Computed values

GGA-PBE run on Ag2CdTiO4 (No. 164), Zr-on-Ti substitution, 1 in 4 (remark: doubtful: it includes the strain energy of another functional's geometry) finished: ΔE_sub = -0.82 eV
MACE-MPA-0 (machine-learned potential) run on GaAl3P2As2 (No. 6), Sn-on-Ga substitution, 1 in 4 finished: ΔE_sub = 0.89 eV
GGA-PBEsol run on AuSn (Cmcm), As substituting for Sn, under -1.5% of biaxial strain in the (11-20) plane, 1 in 16 finished: ΔE_sub = 0.70 eV
GGA-PBE run on Ga2Al2N3As (P3m1), Zn substituting for Ga (4-fold site), 1 in 8 (remark: doubtful) finished: ΔE_sub = -0.57 eV
PET-OMAD-S (machine-learned potential) run on MgHg4Te5 (F222), Al substituting for Hg (site 1 of 2), 1 in 12 finished: ΔE_sub = -0.52 eV
GGA-PBE run on ordered Mg0.2Hg0.8S (No. 8), In-on-Hg substitution (site 1 of 4), 1 in 12 finished: ΔE_sub = -0.72 eV
BLYP run on bcc indium, substitutional Cd atom, 1 in 32 (remark: doubtful: it includes the strain energy of another functional's geometry) finished: ΔE_sub = -0.05 eV
GGA-PBE run on TiNiSi4 (No. 166), Pd-on-Ni substitution, 1 in 4 (remark: doubtful: it includes the strain energy of another functional's geometry) finished: ΔE_sub = 0.71 eV
r²SCAN run on NiCu2Al3 (No. 10), Fe-on-Ni substitution, 1 in 4 (remark: doubtful: it includes the strain energy of another functional's geometry) finished: ΔE_sub = 1.04 eV
r²SCAN run on TaWMoP3 (P3m1), As substituting for P (next to 3 Ta and 3 W), 1 in 12 finished: ΔE_sub = 0.96 eV
PBE+D3(BJ) run on BaAl2Si2O8 (P-3), Sn substituting for Si, 1 in 6 (remark: doubtful: it includes the strain energy of another functional's geometry) finished: ΔE_sub = 5.40 eV
rev-vdW-DF2 run on Ni12Al2BiSb (No. 42), Ga-on-Al substitution, 1 in 4 (remark: doubtful: it includes the strain energy of another functional's geometry) finished: ΔE_sub = 0.56 eV